{"formula": "reaction AlH3(N(CH3)3)* → AlH2(N(CH3)3)* + H* on Ru(0001) precovered with 13.8 Al per nm²", "case": "surface cell area 1.02 nm²", "xc": "harmonic transition-state theory on RPBE//rev-vdW-DF2", "remark": "the surface itself rearranges; no saddle, as the path falls straight to the products; may be too fast, as any rise to the separated fragments isn't counted; further bonds break past the saddle", "log10 γ at 300 °C, γ = reaction probability per gas-surface collision": -4.6}
{"formula": "the reaction N2H4* → NH2NH* + H* on Mo(110) precovered with 8.9 Cl per nm²", "case": "1.12 nm² cell", "xc": "harmonic transition-state theory on RPBE//rev-vdW-DF2", "remark": "the barrier may be too high, as the path starts above the reactants' lowest state; the layer rearranges into a higher form than its reference, and a lower one may exist", "log10(reaction probability per collision from the gas) at 300 °C, site blocking by the layer ignored": -21.6}
{"formula": "reaction Ir(EtCp)(cod)* → Ir(cod)* + (EtCp)* on Ir(111) precovered with 3.7 NH per nm²", "case": "1.61 nm² cell, cod: 1,5-cyclooctadiene", "xc": "harmonic transition-state theory on RPBE//rev-vdW-DF2", "remark": "the search may have missed a lower arrangement of the layer; any barrier to entering the layer is left out; the saddle is mainly another motion than the bond's breaking; may be too fast, as any rise to the separated fragments isn't counted", "log10(reaction probability per collision from the gas) at 300 °C, site blocking by the layer ignored": -25.4}
{"formula": "reaction Rh(C2H4)2(Cp)* → Rh(cyclo[CCHCHCHCH])(C2H4)2* + H* on Rh(111) precovered with 12.7 H per nm²", "case": "surface cell area 1.57 nm²", "xc": "harmonic transition-state theory on rev-vdW-DF2", "remark": "this method missed its lab check on clean surfaces' barriers; any barrier to entering the layer is left out; may be too fast, as any rise to the separated fragments isn't counted", "log10(reaction probability per collision from the gas) at 300 °C, site blocking by the layer ignored": 0.0}
{"formula": "the reaction Al(CH3CH(CH2)CH3)3* → Al(CH3CH(CH2)CH3)2* + CH3CH(CH2)CH3* on Al-terminated θ-CuAl2(001) precovered with 1.6 CH3CH(CH2)CH3 per nm²", "case": "1.83 nm² cell", "xc": "harmonic transition-state theory on optB88-vdW//rev-vdW-DF2", "remark": "the same calculation in rev-vdW-DF2 missed its lab check on clean surfaces' barriers; counts from the reactant's rearranged layer; the top may be too high, as its layer is in a higher form than the reactant's; no saddle, as the path falls straight to the products; may be too fast, as any rise to the separated fragments isn't counted", "log10(reaction probability per collision from the gas) at 300 °C, site blocking by the layer ignored": 0.0}